Relaxed structures from a DFT study of these cases:
- the reaction Sc* + PMe3(g) → Sc(PMe3)* at a top Sc atom (originally bonded to 6 F) on ScF3(100) at its sixfold site
- the reaction Sc(PMe3)* + 3 F* → Sc vacancy + ScF3(PMe3)(g) at a top Sc atom (originally bonded to 6 F) on ScF3(100) at its sixfold site
- the reaction Sc* + 3 F* → Sc vacancy + ScF3(g) at a top Sc atom (originally bonded to 6 F) on ScF3(100) at its sixfold site
- the reaction Sc* + 3 F* + PMe3(g) → Sc vacancy + ScF3(PMe3)(g) at a top Sc atom (originally bonded to 6 F) on ScF3(100) at its sixfold site
- the etch reaction ScF3(s) + PMe3(g) → ScF3(PMe3)(g) of bulk ScF3 (Pm-3m)
- a top Sc atom (originally bonded to 6 F) carrying 1 PMe3 on ScF3(100) at its sixfold site

They can include metastable forms and reference structures, such as a clean host or a free molecule. Learned potentials proposed many of the starting structures, and made any amorphous part.

A slab (C3F90H9PSc30), relaxed in r2SCAN+rVV10 with the first 35 atoms held:
133
Lattice="12.7155 0 0 0 12.7155 0 0 0 32.5" pbc="T T F"
F 8.837 1.39 6.002
F 1.21 3.934 6.002
F 6.298 6.477 6
F 11.379 9.02 6.001
F 3.749 11.561 6.002
Sc 8.912 1.263 7.825
Sc 1.282 3.806 7.824
Sc 6.368 6.349 7.822
Sc 11.455 8.892 7.823
Sc 3.825 11.435 7.824
F 10.866 0.598 7.906
F 0.639 1.844 7.917
F 3.237 3.141 7.907
F 5.725 4.387 7.915
F 8.323 5.684 7.906
F 10.812 6.931 7.918
F 0.694 8.227 7.903
F 3.183 9.474 7.919
F 5.78 10.771 7.904
F 8.268 12.017 7.918
F 4.487 0.663 8.087
F 6.963 1.904 8.101
F 9.573 3.205 8.089
F 12.049 4.447 8.099
F 1.943 5.748 8.091
F 4.419 6.989 8.096
F 7.029 8.292 8.088
F 9.506 9.533 8.1
F 12.117 10.835 8.087
F 1.877 12.076 8.102
Sc 0.005 0.001 8.293
Sc 5.091 2.544 8.293
Sc 10.177 5.087 8.293
Sc 2.548 7.63 8.292
Sc 7.634 10.173 8.293
F 8.984 1.163 10.021
F 1.346 3.69 9.967
F 6.423 6.22 9.971
F 11.535 8.792 9.967
F 3.927 11.31 9.97
F 12.606 0.168 10.198
F 5.002 2.679 10.208
F 10.092 5.231 10.206
F 2.462 7.762 10.21
F 7.529 10.314 10.206
Sc 1.278 3.807 11.915
Sc 6.365 6.347 11.923
F 6.952 8.272 11.941
Sc 11.448 8.891 11.917
Sc 3.824 11.436 11.917
F 1.896 12.033 11.861
F 4.415 0.645 12.016
Sc 8.91 1.258 12.026
F 6.968 1.864 12.003
F 9.526 3.199 12.032
F 12.071 4.411 11.969
F 1.874 5.734 12.021
F 4.43 6.948 11.995
F 9.523 9.488 11.971
F 12.063 10.819 11.999
F 0.694 1.888 12.2
F 3.184 3.217 12.194
F 5.764 4.441 12.207
F 8.276 5.758 12.221
F 10.862 6.988 12.165
F 0.645 8.302 12.222
F 3.224 9.525 12.2
F 8.313 12.038 12.212
Sc 0.022 12.704 12.216
F 10.852 0.647 12.266
Sc 5.096 2.536 12.27
Sc 10.181 5.078 12.267
Sc 2.548 7.624 12.269
Sc 7.63 10.154 12.266
F 5.721 10.839 12.266
F 8.822 1.388 14.015
F 1.163 3.916 13.986
F 6.277 6.519 13.993
F 11.355 9.054 13.992
F 3.604 11.601 13.985
F 5.07 2.462 14.227
F 10.319 5.093 14.218
F 2.603 7.522 14.232
F 7.668 9.879 14.203
F 0.323 12.505 14.179
F 10.894 0.588 15.767
F 8.256 12.03 15.84
Sc 1.27 3.825 15.893
Sc 6.355 6.38 15.907
Sc 11.422 8.894 15.899
Sc 3.785 11.462 15.89
Sc 8.908 1.231 16.095
F 3.121 3.187 16.101
F 9.567 3.163 16.085
F 8.228 5.75 16.107
F 0.59 8.288 16.093
F 3.158 9.589 16.124
F 5.635 10.796 16.064
F 0.686 1.906 16.214
F 6.99 1.887 16.219
F 5.729 4.51 16.164
F 10.85 7.033 16.179
Sc 12.708 12.697 16.176
F 4.393 0.585 16.262
F 12.147 4.397 16.33
F 1.89 5.668 16.275
F 4.489 6.983 16.297
F 6.97 8.209 16.347
F 9.593 9.513 16.309
Sc 7.62 10.19 16.324
Sc 5.1 2.544 16.364
Sc 10.165 5.052 16.353
Sc 2.538 7.633 16.365
F 12.095 10.758 16.359
F 1.93 12.048 16.462
F 9.239 1 17.919
F 4.893 2.616 18.191
F 10.124 5.106 18.191
F 2.424 7.773 18.194
F 7.581 10.386 18.15
P 12.357 0.281 18.865
H 10.892 2.188 18.96
H 12.596 2.68 19.055
H 10.17 12.062 19.208
H 1.976 0.644 19.409
C 11.862 1.947 19.393
H 11.445 10.845 19.463
H 1.521 11.659 19.597
C 11.153 11.881 19.642
C 1.196 12.686 19.767
H 11.795 1.996 20.481
H 11.113 12.055 20.719
H 1.059 0.126 20.839

A slab (C3F90H9PSc30), relaxed in r2SCAN+rVV10 with the first 35 atoms held:
133
Lattice="12.7155 0 0 0 12.7155 0 0 0 32.5" pbc="T T F"
F 8.837 1.39 6.002
F 1.21 3.934 6.002
F 6.298 6.477 6
F 11.379 9.02 6.001
F 3.749 11.561 6.002
Sc 8.912 1.263 7.825
Sc 1.282 3.806 7.824
Sc 6.368 6.349 7.822
Sc 11.455 8.892 7.823
Sc 3.825 11.435 7.824
F 10.866 0.598 7.906
F 0.639 1.844 7.917
F 3.237 3.141 7.907
F 5.725 4.387 7.915
F 8.323 5.684 7.906
F 10.812 6.931 7.918
F 0.694 8.227 7.903
F 3.183 9.474 7.919
F 5.78 10.771 7.904
F 8.268 12.017 7.918
F 4.487 0.663 8.087
F 6.963 1.904 8.101
F 9.573 3.205 8.089
F 12.049 4.447 8.099
F 1.943 5.748 8.091
F 4.419 6.989 8.096
F 7.029 8.292 8.088
F 9.506 9.533 8.1
F 12.117 10.835 8.087
F 1.877 12.076 8.102
Sc 0.005 0.001 8.293
Sc 5.091 2.544 8.293
Sc 10.177 5.087 8.293
Sc 2.548 7.63 8.292
Sc 7.634 10.173 8.293
F 8.975 1.159 9.983
F 1.35 3.693 9.982
F 6.416 6.231 9.978
F 11.522 8.783 9.969
F 3.922 11.309 9.96
F 12.641 0.148 10.205
F 4.975 2.7 10.204
F 10.117 5.221 10.209
F 2.478 7.746 10.213
F 7.537 10.311 10.205
F 7 1.953 11.883
Sc 1.297 3.799 11.934
Sc 6.374 6.348 11.932
Sc 11.448 8.895 11.918
Sc 3.815 11.443 11.906
F 1.919 12.122 11.863
F 4.507 0.623 12.004
Sc 8.91 1.264 11.96
F 9.619 3.166 12.018
F 12.118 4.494 12.015
F 1.969 5.706 12.036
F 4.467 7.027 12.037
F 7.038 8.25 11.97
F 9.545 9.566 11.985
F 12.132 10.793 12.006
F 10.802 0.559 12.158
F 0.606 1.92 12.231
F 3.18 3.126 12.223
F 5.695 4.468 12.218
F 8.262 5.675 12.202
F 10.784 7.011 12.187
F 0.621 8.219 12.206
F 3.146 9.552 12.188
F 5.696 10.766 12.234
F 8.236 12.08 12.204
Sc 5.118 2.532 12.262
Sc 10.195 5.076 12.269
Sc 2.551 7.627 12.275
Sc 7.627 10.166 12.259
Sc 0.015 12.705 12.261
F 8.651 1.46 13.965
F 1.261 3.917 14.01
F 6.339 6.506 14.007
F 11.372 9.05 13.991
F 3.64 11.616 13.961
F 5.228 2.42 14.226
F 10.283 5.037 14.227
F 2.583 7.566 14.245
F 7.676 9.972 14.208
F 0.388 12.449 14.193
F 10.981 0.857 14.883
Sc 9.19 1.207 15.866
Sc 1.376 3.819 15.916
Sc 6.402 6.385 15.921
Sc 11.42 8.936 15.9
Sc 3.725 11.516 15.872
F 8.432 12.056 15.921
F 5.63 10.852 16.039
Sc 12.441 0.123 16.137
F 3.232 3.154 16.136
F 8.282 5.758 16.146
F 10.889 7.047 16.14
F 0.624 1.969 16.228
F 9.684 3.124 16.207
F 5.826 4.489 16.157
F 0.598 8.359 16.172
F 3.175 9.623 16.171
F 4.461 0.594 16.285
F 7.235 1.828 16.315
F 12.236 4.465 16.288
F 1.969 5.679 16.296
F 4.522 6.984 16.28
F 6.984 8.236 16.337
F 9.561 9.477 16.312
Sc 7.599 10.228 16.32
F 11.96 10.85 16.27
F 1.883 12.123 16.314
Sc 5.289 2.496 16.357
Sc 10.247 5.076 16.36
Sc 2.562 7.661 16.376
F 10.639 0.574 17.191
F 7.539 10.452 18.143
F 5.095 2.58 18.184
F 10.211 5.16 18.196
F 2.483 7.792 18.209
H 2.681 0.859 18.52
H 1.697 10.586 18.575
P 0.438 12.661 18.784
C 1.864 0.99 19.23
H 1.562 2.039 19.2
H 0.083 10.316 19.225
C 0.949 10.978 19.264
H 11.583 1.411 19.879
H 11.026 12.457 19.893
C 11.9 0.378 20.028
H 2.224 0.766 20.235
H 1.353 10.96 20.278
H 12.287 0.26 21.041

A slab (C3F90H9PSc30), relaxed in r2SCAN+rVV10 with the first 35 atoms held:
133
Lattice="12.7155 0 0 0 12.7155 0 0 0 32.5" pbc="T T F"
F 8.837 1.39 6.002
F 1.21 3.934 6.002
F 6.298 6.477 6
F 11.379 9.02 6.001
F 3.749 11.561 6.002
Sc 8.912 1.263 7.825
Sc 1.282 3.806 7.824
Sc 6.368 6.349 7.822
Sc 11.455 8.892 7.823
Sc 3.825 11.435 7.824
F 10.866 0.598 7.906
F 0.639 1.844 7.917
F 3.237 3.141 7.907
F 5.725 4.387 7.915
F 8.323 5.684 7.906
F 10.812 6.931 7.918
F 0.694 8.227 7.903
F 3.183 9.474 7.919
F 5.78 10.771 7.904
F 8.268 12.017 7.918
F 4.487 0.663 8.087
F 6.963 1.904 8.101
F 9.573 3.205 8.089
F 12.049 4.447 8.099
F 1.943 5.748 8.091
F 4.419 6.989 8.096
F 7.029 8.292 8.088
F 9.506 9.533 8.1
F 12.117 10.835 8.087
F 1.877 12.076 8.102
Sc 0.005 0.001 8.293
Sc 5.091 2.544 8.293
Sc 10.177 5.087 8.293
Sc 2.548 7.63 8.292
Sc 7.634 10.173 8.293
F 8.9 1.172 9.96
F 1.318 3.682 9.976
F 6.419 6.255 9.978
F 11.487 8.792 9.979
F 3.83 11.351 9.984
F 0.011 0.115 10.212
F 5.045 2.667 10.21
F 10.119 5.221 10.212
F 2.478 7.751 10.207
F 7.667 10.278 10.206
Sc 8.912 1.261 11.912
Sc 1.278 3.801 11.927
Sc 6.36 6.354 11.932
Sc 11.44 8.896 11.931
F 4.48 0.638 12.024
F 10.801 0.594 11.975
F 9.572 3.174 12.001
F 12.089 4.476 12.038
F 1.945 5.702 11.985
F 4.459 7.033 12.036
F 7.054 8.246 12.03
F 5.726 10.739 11.98
F 12.136 10.789 12.026
Sc 3.823 11.433 11.963
F 7.013 1.939 12.077
F 9.545 9.575 12.082
F 1.91 12.107 12.082
F 0.612 1.915 12.242
F 3.166 3.144 12.181
F 5.689 4.47 12.174
F 8.249 5.677 12.198
F 10.768 7.008 12.211
F 0.604 8.207 12.181
F 3.118 9.543 12.207
F 8.232 12.099 12.222
Sc 5.092 2.538 12.271
Sc 10.173 5.079 12.274
Sc 2.535 7.621 12.268
Sc 7.618 10.174 12.271
Sc 12.71 12.71 12.275
F 9.043 1.359 13.978
F 1.253 3.934 14.004
F 6.316 6.461 14.011
F 11.401 9.033 14.005
F 4.119 11.432 13.969
F 12.255 0.025 14.209
F 5.148 2.529 14.23
F 10.215 4.988 14.243
F 2.518 7.457 14.222
F 7.525 10.111 14.238
F 1.87 12.231 14.871
Sc 9.01 1.24 15.892
Sc 1.308 3.831 15.913
Sc 6.331 6.382 15.928
Sc 11.359 8.939 15.913
Sc 3.552 11.546 15.87
F 3.017 9.607 15.966
F 8.269 12.127 16.099
Sc 0.296 12.617 16.146
F 4.335 0.656 16.161
F 0.762 1.903 16.21
F 7.119 1.878 16.205
F 3.18 3.244 16.192
F 5.752 4.506 16.209
F 8.215 5.741 16.188
F 4.46 6.991 16.241
F 10.762 7.057 16.164
F 0.499 8.238 16.174
F 9.514 9.584 16.22
F 10.845 0.609 16.324
F 9.571 3.11 16.3
F 12.139 4.384 16.265
F 1.865 5.68 16.332
Sc 2.491 7.672 16.346
F 6.933 8.238 16.325
F 12.158 10.756 16.307
F 5.493 10.863 16.297
Sc 5.144 2.52 16.36
Sc 10.174 5.082 16.374
Sc 7.454 10.241 16.369
F 2.032 11.962 17.2
F 5.115 2.524 18.198
F 10.206 5.108 18.214
F 2.496 7.829 18.178
F 7.658 10.356 18.195
H 10.955 2.194 18.548
H 10.167 11.882 18.642
P 12.359 0.22 18.795
H 12.561 2.603 19.137
C 11.747 1.882 19.228
H 11.386 10.79 19.3
C 11.018 11.817 19.321
H 1.785 0.601 19.835
H 1.329 11.617 19.899
C 0.954 12.634 20.018
H 11.373 1.914 20.253
H 10.685 12.044 20.335
H 0.588 0.057 21.037

A slab (C3F90H9PSc30), relaxed in r2SCAN+rVV10 with the first 35 atoms held:
133
Lattice="12.7155 0 0 0 12.7155 0 0 0 32.5" pbc="T T F"
F 8.837 1.39 6.002
F 1.21 3.934 6.002
F 6.298 6.477 6
F 11.379 9.02 6.001
F 3.749 11.561 6.002
Sc 8.912 1.263 7.825
Sc 1.282 3.806 7.824
Sc 6.368 6.349 7.822
Sc 11.455 8.892 7.823
Sc 3.825 11.435 7.824
F 10.866 0.598 7.906
F 0.639 1.844 7.917
F 3.237 3.141 7.907
F 5.725 4.387 7.915
F 8.323 5.684 7.906
F 10.812 6.931 7.918
F 0.694 8.227 7.903
F 3.183 9.474 7.919
F 5.78 10.771 7.904
F 8.268 12.017 7.918
F 4.487 0.663 8.087
F 6.963 1.904 8.101
F 9.573 3.205 8.089
F 12.049 4.447 8.099
F 1.943 5.748 8.091
F 4.419 6.989 8.096
F 7.029 8.292 8.088
F 9.506 9.533 8.1
F 12.117 10.835 8.087
F 1.877 12.076 8.102
Sc 0.005 0.001 8.293
Sc 5.091 2.544 8.293
Sc 10.177 5.087 8.293
Sc 2.548 7.63 8.292
Sc 7.634 10.173 8.293
F 8.993 1.123 9.968
F 1.32 3.701 10.029
F 6.41 6.241 9.97
F 11.514 8.735 9.964
F 3.906 11.32 9.966
F 12.625 0.184 10.197
F 5.041 2.685 10.206
F 10.123 5.251 10.207
F 2.459 7.77 10.209
F 7.541 10.33 10.21
Sc 8.911 1.264 11.914
Sc 6.356 6.351 11.924
Sc 11.446 8.885 11.909
F 12.043 10.814 11.871
Sc 3.826 11.435 11.912
F 4.43 0.641 11.981
F 6.993 1.854 11.965
F 9.504 3.188 11.955
Sc 1.276 3.801 12.041
F 12.046 4.402 12.049
F 1.873 5.746 12.04
F 4.43 6.951 11.994
F 6.95 8.287 11.992
F 9.515 9.485 11.962
F 1.888 12.024 11.957
F 10.82 0.65 12.224
F 3.211 3.193 12.208
F 5.777 4.438 12.224
F 8.269 5.771 12.151
F 0.638 8.311 12.233
F 3.229 9.53 12.173
F 5.732 10.845 12.249
F 8.316 12.067 12.222
Sc 0.002 12.689 12.211
F 0.677 1.851 12.251
Sc 5.1 2.532 12.268
Sc 10.169 5.077 12.267
F 10.852 6.988 12.261
Sc 2.544 7.622 12.273
Sc 7.636 10.164 12.266
F 8.874 1.439 13.987
F 1.231 3.903 14.032
F 6.303 6.521 13.996
F 11.357 9.173 13.969
F 3.685 11.608 13.98
F 5.267 2.339 14.209
F 10.045 4.96 14.214
F 2.664 7.616 14.229
F 7.735 10.034 14.227
F 12.701 12.343 14.179
Sc 8.885 1.293 15.894
F 0.593 1.814 15.856
F 3.2 3.129 15.905
Sc 6.354 6.37 15.91
Sc 11.44 8.91 15.864
Sc 3.821 11.454 15.882
F 10.805 7.055 16.041
F 0.594 8.311 16.047
Sc 1.279 3.795 16.132
F 12.06 4.444 16.057
F 5.751 4.487 16.077
F 3.212 9.6 16.136
F 5.693 10.816 16.064
F 8.317 12.112 16.073
F 10.771 0.599 16.236
F 1.928 5.725 16.197
F 8.206 5.733 16.19
Sc 0.002 12.702 16.175
F 4.437 0.557 16.328
F 7.05 1.853 16.301
Sc 5.065 2.548 16.336
F 9.534 3.101 16.347
Sc 10.187 5.081 16.345
F 7.001 8.223 16.304
F 9.609 9.537 16.33
F 1.93 12.045 16.328
F 4.519 6.995 16.358
Sc 2.543 7.623 16.363
Sc 7.642 10.174 16.355
F 12.073 10.752 16.418
F 1.251 3.46 17.957
F 5.033 2.659 18.169
F 10.199 5.231 18.176
F 2.372 7.905 18.177
F 7.603 10.38 18.184
H 1.022 10.419 18.921
H 10.735 11.134 18.922
P 12.669 12.61 18.902
H 10.299 0.08 19.323
H 2.143 11.716 19.353
C 1.127 11.345 19.489
C 11.046 12.017 19.481
H 1.271 1.758 19.682
H 12.278 2.122 19.735
C 0.297 1.343 19.937
H 0.973 11.133 20.549
H 11.075 11.775 20.545
H 0.264 1.069 20.994
